Computed values

Compound	Space group	Functional	Electronic dielectric permittivity ε_el (r2SCAN meta-GGA)
Ba2YVO6	Amm2, no. 38	r2SCAN meta-GGA	4.08
thallium(I) orthovanadate	Imm2, no. 44	r2SCAN meta-GGA	5.49